DFT results

Compound  Space group  System  Theory  Formation energy with the Fermi level at midgap [eV]
RbZn₂BO₃Cl₂  R32  Cl-on-O antisite, defect formation energy minimized over growth conditions  r²SCAN with HSE06 band edges  1.63
orthorhombic yttrium orthocobaltite  -  substitutional Cl on the O site, 8d site (0.2, 0.55, 0.69), in equilibrium with the host's decomposition products  r²SCAN with HSE06 band edges  2.83